zirconium disulphide (10-10) (P-3m1, no. 164), 1T polytype, 15.9 Å slab, with a stepped cut in a cell of 3.68 × 11.71 Å | r²SCAN+rVV10 (remark: may be a surface state) | binding energy of the highest occupied state relative to the vacuum level: 7.02 eV